| Formula | Symmetry | System | Functional | Remark | Mean density of states in a window of roughly ±0.4 eV centred on EF [states/eV per atom] |
|---|---|---|---|---|---|
| V3Ni5 | Pbam | point defect Fe_V (next to 8 Ni and 4 V), 1 out of 12 | GGA-PBEsol | doubtful: the average over energy may be far from the value at the Fermi level itself, and can even change the other way | 0.998 |
| Ba2MgAg7 | P-4m2 | point defect Ca_Mg, 1 out of 4 | optPBE-vdW | - | 0.403 |